DFT results

Formula, Symmetry, Case, Functional, Remark, Isotropic hf interaction constant a of ⁶⁹Ga [MHz], Ga-69 dipolar hyperfine constant A_dip (A∥ = A_iso + 2A_dip) [MHz]
InGaZnO₄, P2/m, "complex of zinc-site magnesium and an oxygen self-interstitial, Ga and Zn ordered in rows, charge +1, spin 1/2, about Cs symmetry, nucleus: Ga with 5 O at 1.87 to 2.14 Å, 4.49 Å from the atom with the most spin, mean of 2 alike", r2SCAN on HSE06 geometries, the isotropic part lacks core polarization; in a test radical the isotropic part was over 25% off the all-electron value, -9.47, 0.57
wurtzite GaN, P63mc, "interstitial Fe, charge +1, spin 3/2, about C3v symmetry, nucleus: Ga with 4 N at 1.94 to 1.95 Å, 3.83 Å from the atom with the most spin, mean of 3 alike", DD-PBE0 on HSE06 geometries, the isotropic part lacks core polarization, -0.40, 0.35
monoclinic Ga₂O₃, -, "gallium-site copper, charge -1, spin 1/2, on the Ga site with 6 O at a mean 2.00 Å, about C1 symmetry, nucleus: Ga with 4 O at 1.82 to 1.88 Å, 3.32 Å from the atom with the most spin, mean of 2 alike", DD-PBE0 on HSE06 geometries, the isotropic part lacks core polarization, 12.0, 1.50